amorphous Ga-Zn mixed oxide with a molar Ga-to-Zn ratio of 2:1, O atom (bonded to 2 Ga and 1 Zn; 3.00 Å from the defect) at an O vacancy holding one H (charge +1; as H on metal; the missing O was bonded to 2 Ga and 2 Zn; nearest metals Ga at 1.7 Å, Ga at 2.2 Å, Zn at 2.5 Å, Zn at 2.5 Å and Zn at 2.9 Å) by HSE06 on r2SCAN geometries (remark: such values missed their lab check; a learned potential made the glass) -> quadrupole coupling C_Q of ¹⁷O 4.23 MHz
Nb_Ru in Ru(0001) (site depth 2.1 Å) by rev-vdW-DF2 (remark: this method missed its lab check on pure metals) -> substitution energy (Nb taken from solid Nb, Ru returned to solid Ru) -0.96 eV, segregation energy (from the like site 4.2 Å deep, negative if this site is favored) -0.47 eV
a single Hf adatom on Pd(100) by transition-state theory on PBEsol (remark: the same calculation in r2SCAN+rVV10 missed its lab check on barriers) -> rate per path of hopping in the easiest direction (25 °C) 3.7e-12 s⁻¹, rate per path of hopping in the easiest direction (100 °C) 2.2e-07 s⁻¹, rate per path of hopping in the easiest direction (250 °C) 0.063 s⁻¹, rate per path of hopping in the easiest direction (400 °C) 67 s⁻¹
reaction NiCp2* + H* → Ni(Cp)* + CpH* on Ni(111) by harmonic transition-state theory on RPBE//rev-vdW-DF2 (remark: the path may rise further; only an estimate, as no saddle converged) -> log10 of the forward rate constant in s⁻¹ (200 °C, per site at unit coverages) 3.1, log10 of the forward rate constant in s⁻¹ (300 °C, per site at unit coverages) 4.6, log10 of the forward rate constant in s⁻¹ (400 °C, per site at unit coverages) 5.7, log10 of the backward rate constant in s⁻¹ (300 °C, per site at unit coverages) -2.5
magnesium aluminate spinel, erbium atom occupying a magnesium lattice site by DD-RSH-CAM (remark: a lower state may be missing; the host's gap may be too wide; the carriers may be the host's own; this method missed its lab check; 4f levels left out) -> transition level above valence band (+1/-1) 8.72 eV, transition level below conduction band (+1/-1) 0.52 eV
Hf (space group P63/mmc), Os on Hf's site by RPBE on r2SCAN geometries (remark: not checked against measurements) -> solution energy (against bulk Os) 0.29 eV
reaction Ni(CH2CHCH2)2* → Ni(CH2CHCH2)* + CH2CHCH2* on Ni-terminated δ-Ni2Si(100) (axes b < a < c) precovered with 2.9 N(CH3)2 per nm², A = 1.05 nm² by harmonic transition-state theory on optB88-vdW//rev-vdW-DF2 (remark: the same calculation in rev-vdW-DF2 missed its lab check on clean surfaces' barriers; the layer rearranges into a higher form than its reference, and a lower one may exist; DFT didn't follow the whole path; may be too fast, as any rise to the separated fragments isn't counted) -> log10 of the reaction probability per collision from the gas (300 °C, if the layer doesn't block it) 0.0
wurtzite GaN (space group P63mc), Ag on Ga's site, charge 0, spin 1, about Cs symmetry, nucleus: Ga with 4 N at 1.93 to 1.95 Å, 1.93 Å from the atom with the most spin, mean of 2 alike by HSE06 -> quadrupole coupling eQVzz/h of ⁶⁹Ga 6.28 MHz, field-gradient asymmetry η 0.89, net spin on the atom (in its Voronoi cell) -0.002 electrons, net s spin on the atom (in its PAW sphere) -0.004 electrons, net p spin on the atom (in its PAW sphere) -0.006 electrons, net d spin on the atom (in its PAW sphere) 0.007 electrons
zinc-blende ZnSe (space group F-43m, cubic), antimony atom occupying a zinc lattice site, defects of charge +1 at 1 × 10²⁰ cm⁻³, no scattering by free electrons or holes by r2SCAN + T-matrix and Boltzmann transport (remark: this method missed its lab check on dopants that give free carriers) -> mean phonon-defect scattering rate from the mass change alone (0.5 THz) 0.014 ns⁻¹, mean phonon-defect scattering rate from the mass change alone (1 THz) 0.42 ns⁻¹, mean phonon-defect scattering rate from the mass change alone (1.5 THz) 8.5 ns⁻¹, mean phonon-defect scattering rate from the mass change alone (2 THz) 21 ns⁻¹, mean phonon-defect scattering rate from the mass change alone (3 THz) 12 ns⁻¹
a-InGaZnO (In:Ga:Zn = 1:3:6), 11 non-hydroxyl O atoms (those within 4 Å of the defect) at interstitial H (charge +1; as a hydroxyl; nearest metals Ga at 2.2 Å, Zn at 2.3 Å, Zn at 2.3 Å, Zn at 2.7 Å and Zn at 2.8 Å) by r2SCAN (remark: not checked against measurements; a learned potential made the glass; includes a lasting rearrangement of the glass; without the cell's charged background, about 0.2 eV higher per unit of positive charge) -> mean initial-state O 1s binding-energy shift (relative to the same atoms without the defect) 0.16 eV
a Si dangling bond (backed by two C and one O) near the interface of SiO2 on 3C-SiC(001), 0.8 Å into the 3C-SiC from interface 1, total charge 0, reaction: Si• + H2O → Si-OH + H by HISS (remark: one path at one site in one model; the bonds that change differ from those named; a higher saddle may be missing; not checked against measurements) -> energy of the transition state relative to the neutral dangling bond alone and H2O in the gas 2.44 eV
gas-phase proton-transfer reaction SiH(CH3)(OH)2 + H2O → SiH(OH)3 + CH4 by PBE0-D3(BJ)//ωB97X-D3(BJ) (remark: the same calculation in ωB97M-V missed its lab check on activation energies) -> activation enthalpy at 298 K (from separated reactants, singlet path) 141.6 kJ/mol
Au adatom on bare MgO(100) by r2SCAN+rVV10 -> distance to the nearest O atom (at the easiest hop's saddle) 2.71 Å, height above the clean surface's outermost atom (at the easiest hop's saddle) 2.26 Å, Bader charge (at the easiest hop's saddle) -0.28 e, magnitude of its Hirshfeld spin moment (at the easiest hop's saddle) 0.67 μB
pristine Ir(111) slab, band of the C-C stretch of CH3 bonded to C (2 modes per cell) at the reacting site before the step ZnEt* → Zn* + Et* (earlier: ZnEt2 dissociates at its bond to Et), simulation cell of 1.0 nm² by r2SCAN+rVV10 (remark: such values missed their lab check in r2SCAN+rVV10; noisy force constants) -> harmonic wavenumber (intensity-weighted mean) 1006 cm-1, harmonic wavenumber with D in place of H 882 cm-1
beryllium-doped wurtzite ZnO (25% of cation sites), (0001) thin film, in-plane biaxial strain -2%, one Zn36Be12O48 quasirandom supercell, homogeneous ferroelectric switching along the path through the planar h-BN-like configuration by LDA (remark: the same calculation in r2SCAN+rVV10 missed its lab check; real films switch at far lower fields) -> intrinsic coercive field from the path's steepest slope (forward) 44.8 MV/cm, intrinsic coercive field from the path's steepest slope (backward) 47.2 MV/cm
transition state of the gas-phase ligand exchange Ru(acac)3 + BH3 → RuH(acac)2 + BH2OC(CH3)(CHC(CH3)(O)), doublet path, step 2 of 2; acac: acetylacetonate by ωB97X-D3(BJ) -> net spin population on the first reactant's atoms 0.91
V_O + 2H defect close to the β-Ga2O3(-201)/amorphous Al2O3 interface, 3.1 Å from interface 1 on the amorphous Al2O3 side by r2SCAN (remark: one site in one model; the passivant doesn't stay bonded at the defect; its depth differs with its charge; this method missed its lab check) -> O-H bond length (charge state +4) 0.989 Å, harmonic O-H stretch wavenumber (charge state +4) 3227 cm-1, anharmonic O-H stretch wavenumber (charge state +4) 2899 cm-1, harmonic O-D stretch wavenumber (charge state +4) 2349 cm-1, anharmonic O-D stretch wavenumber (charge state +4) 2177 cm-1
w-aluminum nitride, complex of a hafnium atom occupying an aluminum lattice site and an aluminum vacancy, charge -1, spin 1/2, about C1 symmetry, nucleus: Hf with 5 N at 1.93 to 2.54 Å, part of the defect, 4.3 Å from the atom with the most spin by HSE06 -> net spin on the atom (in its Voronoi cell) 0.001 electrons, net d spin on the atom (in its PAW sphere) 0.001 electrons
monoclinic zirconia (space group P2_1/c, monoclinic), complex of a fluorine atom occupying an oxygen lattice site and a nitrogen atom occupying an oxygen lattice site, charge -1, spin 1/2, on the O site with 4 Zr at a mean 2.21 Å and the O site with 3 Zr at a mean 2.09 Å, about C1 symmetry, nucleus: Zr with 6 O at 2.10 to 2.30 Å and 1 F at 2.18 Å, with the most spin by PBEsol on HSE06 geometries (remark: not checked against measurements) -> quadrupole coupling eQVzz/h of ⁹¹Zr -18.5 MHz
orthorhombic zirconium disilicide (ZrSi2) (space group Cmcm, orthorhombic), suspended 0.42 nm diameter [100]-oriented nanowire, 3 atoms/cell, cell formula ZrSi2 by RPBE on rescaled r2SCAN geometries (remark: this method missed its lab check on elements' work functions) -> work function 3.86 eV
a-InGaZnO (In:Ga:Zn = 5:1:3), O atom (bonded to 2 In and 2 Zn at 2.00 to 2.20 Å), pristine, quenched model 6 by HSE06 on r2SCAN geometries (remark: such values missed their lab check; a learned potential made the glass) -> quadrupole coupling C_Q of ¹⁷O 2.22 MHz
MgF2(110) slab, ligand transfer F* + Ga(NMe2)3 → NMe2* + GaF(NMe2)2, which hands NMe2 to a top Mg atom (originally bonded to 5 F), cell area 1.58 nm² by r2SCAN+rVV10 -> Bader charge of the reacting Mg atom at the transition state 1.77 e, Bader charge of the reacting F atom at the transition state -0.85 e, Bader charge of the reacting Ga atom at the transition state 1.81 e, Bader charge of the reacting N atom at the transition state -1.24 e
HfN (space group Fm-3m), Cl trapped at a vacancy of N by r2SCAN (remark: not checked against measurements; the small cell strains the interstitial, raising its energy) -> log10 of the vacancies per host atom needed to trap half of the Cl (100 °C) -70.1, log10 of the vacancies per host atom needed to trap half of the Cl (400 °C) -38.6, log10 of the vacancies per host atom needed to trap half of the Cl (800 °C) -24.0
amorphous In-Ga mixed oxide with a molar In-to-Ga ratio of 1:5, Ga atom (neighbours O at 1.86, 1.86 and 1.87 Å; H at 1.55 Å; nearest metal Ga at 3.23 Å; 1.55 Å from the defect) at an O vacancy holding one H (charge +1; as H on metal; the missing O was bonded to 1 In and 2 Ga; nearest metals Ga at 1.7 Å, In at 2.2 Å, Ga at 2.8 Å, Ga at 3.0 Å and Ga at 3.3 Å) by LAK ΔSCF on r2SCAN geometries (remark: not checked against measurements; a learned potential made the glass; includes a lasting rearrangement of the glass; without the cell's charged background, about 0.2 eV higher per unit of positive charge) -> core-level Ga 2p binding-energy shift (relative to its element's mean in the defect-free film) -0.51 eV